DFT results

| formula | space group | method | volume [Å³ per atom] |
|---|---|---|---|
| Mo3AlC2 | P63/mmc | PET-OMat-S (machine-learned potential) | 12 |